First-principles data

YRh2Si (P63/mmc); r2SCAN+rVV10; volume 16.4 A^3/atom
Ag2InGaS4 (I-4); HSE06 hybrid DFT; calculated energy band gap 1.86 eV
Tm2Cu2Pb (Cmmm); r2SCAN meta-GGA; E_f -0.45 eV per atom
Hf2TiO6 (P42/mnm); HSE06 hybrid DFT; calculated min. direct gap 4.41 eV; volumetric mass density 7.84 g/cm3; formation energy with respect to competing phases 52 meV atom⁻¹
Ba2Nb5O9 (P4/mmm); r2SCAN meta-GGA; γ (most stable face and termination) 1.00 J m⁻²
BiCu2O4 (I41/a), (213) face; r2SCAN meta-GGA (remark: may be polar); γ_surf 1.01 J m⁻²
Nd2GeO5 (P21/c); G0W0@r2SCAN (remark: 4f levels left out); calculated G0W0 band gap 6.40 eV
FeZrF6 (P-1); r2SCAN+U; volumetric mass density 3.49 g/cm3; formation energy with respect to competing phases 20 meV atom⁻¹